DFT results

* Ti2CS (P63/mmc): r2SCAN + SOC (remark: The undoped crystal's own electrons and holes change the coefficient by 10 μV/K or more up to 10²¹ per cm³ at 300 K, up to 10²¹ at 600 K and up to 10²¹ at 900 K, and the second set's often at heavier doping and lower temperature too. Those values, of which some even have their sign reversed, hang on the overlap, and on giving electrons and holes the same relaxation time. r2SCAN can close a real gap) ni at 300 K 9.2e+20 cm^-3, ni at 600 K 1.2e+21 cm^-3, ni at 900 K 1.5e+21 cm^-3
* LuHCl (R-3m): HSE06 + SOC ni at 300 K 4.8e+20 cm^-3, ni at 600 K 5e+20 cm^-3, ni at 900 K 5.3e+20 cm^-3
* HgGa4As4S (R3m): r2SCAN + SOC (remark: The undoped crystal's own electrons and holes change the coefficient by 10 μV/K or more up to 10¹⁸ per cm³ at 900 K, and the second set's often at heavier doping and lower temperature too. Those values hang on the gap, and on giving electrons and holes the same relaxation time. r2SCAN usually makes a gap too narrow. HSE06 gives these bands a gap of 1.01 eV) ni at 300 K 1.3e+13 cm^-3, ni at 600 K 1.6e+16 cm^-3, ni at 900 K 2.5e+17 cm^-3
* orthorhombic antiperovskite Ca3AsN: r2SCAN + SOC ni at 600 K 2.6e+14 cm^-3, ni at 900 K 3.1e+16 cm^-3
* In4As3P (Pmm2): HSE06 + SOC ni at 600 K 1.6e+16 cm^-3, ni at 900 K 2.4e+17 cm^-3
* ZnO (P63mc): r2SCAN + SOC (remark: The undoped crystal's own electrons and holes change the coefficient by 10 μV/K or more up to 10¹⁸ per cm³ at 900 K, and the second set's often at heavier doping and lower temperature too. Those values hang on the gap, and on giving electrons and holes the same relaxation time. r2SCAN usually makes a gap too narrow. HSE06 gives these bands a gap of 2.42 eV) ni at 600 K 8.4e+14 cm^-3, ni at 900 K 6.6e+16 cm^-3
* Ga7AlAs8 (F-43m): r2SCAN + SOC ni at 600 K 6.1e+14 cm^-3, ni at 900 K 3.5e+16 cm^-3
* C40 CrSi2 (P6222): HSE06 + SOC ni at 900 K 1.3e+17 cm^-3
* Y2MgGe2 (P4/mbm): HSE06 + SOC ni at 300 K 9.7e+20 cm^-3, ni at 600 K 1e+21 cm^-3, ni at 900 K 1.1e+21 cm^-3
* YZnInSe3 (Cmcm): r2SCAN + SOC ni at 900 K 2.5e+15 cm^-3
* HgInPSe (R3m): HSE06 + SOC ni at 300 K 3.5e+13 cm^-3, ni at 600 K 2.8e+16 cm^-3, ni at 900 K 3.8e+17 cm^-3
* BaCdSbF (P4/nmm): HSE06 + SOC ni at 600 K 5.3e+16 cm^-3, ni at 900 K 8.1e+17 cm^-3
* CaZnSi (P6_3/mmc): r2SCAN + SOC (remark: The undoped crystal's own electrons and holes change the coefficient by 10 μV/K or more up to 10²⁰ per cm³ at 300 K, up to 10²⁰ at 600 K and up to 10²⁰ at 900 K, and the second set's often at heavier doping and lower temperature too. Those values, of which some even have their sign reversed, hang on the overlap, and on giving electrons and holes the same relaxation time. r2SCAN can close a real gap. HSE06 gives these bands no gap) ni at 300 K 2.9e+20 cm^-3, ni at 600 K 3.4e+20 cm^-3, ni at 900 K 4.2e+20 cm^-3
* alpha-TiNBr (Pmmn): HSE06 + SOC ni at 900 K 3.9e+15 cm^-3
* Ba4Bi3SbO12 (C2/m): r2SCAN + SOC (remark: The undoped crystal's own electrons and holes change the coefficient by 10 μV/K or more up to 10¹⁸ per cm³ at 900 K, and the second set's often at heavier doping and lower temperature too. Those values hang on the gap, and on giving electrons and holes the same relaxation time. r2SCAN usually makes a gap too narrow. HSE06 gives these bands a gap of 1.33 eV) ni at 600 K 2e+16 cm^-3, ni at 900 K 7.5e+17 cm^-3
* Ca3GeN3 (R-3): r2SCAN + SOC (remark: The undoped crystal's own electrons and holes change the coefficient by 10 μV/K or more up to 10¹⁸ per cm³ at 600 K and up to 10¹⁹ at 900 K, and the second set's often at heavier doping and lower temperature too. Those values, of which some even have their sign reversed, hang on the gap, and on giving electrons and holes the same relaxation time. r2SCAN usually makes a gap too narrow. HSE06 gives these bands a gap of 1.26 eV) ni at 600 K 7.8e+16 cm^-3, ni at 900 K 1.9e+18 cm^-3
* Rb2U2O7 (P21/c): r2SCAN + SOC ni at 900 K 3.2e+16 cm^-3
* CaAg4F6 (P1): r2SCAN + SOC (remark: The undoped crystal's own electrons and holes change the coefficient by 10 μV/K or more up to 10¹⁸ per cm³ at 600 K and up to 10¹⁹ at 900 K, and the second set's often at heavier doping and lower temperature too. Those values, of which some even have their sign reversed, hang on the gap, and on giving electrons and holes the same relaxation time. r2SCAN usually makes a gap too narrow. HSE06 gives these bands a gap of 2.35 eV; The holes are so heavy that they may hop rather than move in bands, which the calculation assumes) ni at 600 K 1.4e+16 cm^-3, ni at 900 K 7.2e+17 cm^-3
* Sc2OSe2 (C2/m): r2SCAN + SOC ni at 900 K 3.4e+16 cm^-3
* rhombohedral silver bismuth selenide (R-3m): HSE06 + SOC ni at 300 K 7.5e+15 cm^-3, ni at 600 K 1.2e+18 cm^-3, ni at 900 K 9.1e+18 cm^-3
* AgCu2SbS4 (I-42m): HSE06 + SOC ni at 600 K 1.6e+16 cm^-3, ni at 900 K 4.5e+17 cm^-3
* CdZn4Se5 (R3m): r2SCAN + SOC ni at 900 K 7e+15 cm^-3
* filled skutterudite ThRu4P12: HSE06 + SOC ni at 300 K 2e+16 cm^-3, ni at 600 K 2.2e+18 cm^-3, ni at 900 K 1.2e+19 cm^-3
* Bi3ScS6 (R-3): r2SCAN + SOC (remark: The undoped crystal's own electrons and holes change the coefficient by 10 μV/K or more up to 10¹⁸ per cm³ at 900 K, and the second set's often at heavier doping and lower temperature too. Those values hang on the gap, and on giving electrons and holes the same relaxation time. r2SCAN usually makes a gap too narrow. HSE06 gives these bands a gap of 1.78 eV) ni at 900 K 8.6e+16 cm^-3